ScInN2 (space group P3m1), (11-20) surface, 8.9 Å film by N12 -> ionization potential (IP) 4.20 eV
monoclinic Sn2PtS6 (space group C2/m), 2D slab, 1-layer by HSE06@PBE -> ionization potential (IP) 6.93 eV
LaCO (space group C2/m), (010) surface, 4.0 Å film by optB88-vdW -> ionization potential (IP) 5.19 eV
orthorhombic SrPb4Se5 (space group Immm), (010) surface plane, 6.1 Å thick by DFT (PBEsol) -> ionization potential (IP) 4.30 eV
LiSn3BiTe5, slab model of the (11-20) surface, film thickness ~9 Å, plane indexed on the ordered lattice, Ge replacing the outermost Sn atoms by HSE03 -> ionization potential (IP) 4.74 eV
monoclinic Sn3Ge4 (space group C2/m), (001) surface plane, 12.8 Å film with H-terminated surfaces by r²SCAN+SOC -> ionization potential (IP) 4.48 eV
triclinic MgTiO3 (magnesium metatitanate) (space group P-1), (100) surface plane, 20.1 Å thick by DFT (LDA) -> ionization potential (IP) 5.66 eV
trigonal CsScMnBr6 (space group P312), (11-20) surface plane, 10.2 Å thick by DFT (PBEsol) -> ionization potential (IP) 5.50 eV